Simulation summary

At the PET-OMAD-S (machine-learned potential) level, rhombohedral Hf4TaC5 (space group R-3m, rhombohedral) ((10-10) biaxial strain, ε = -1%) shows a strain energy Es of 3.881 meV/atom and a mean in-plane stress σ∥ (positive = tensile) of -5.262 GPa.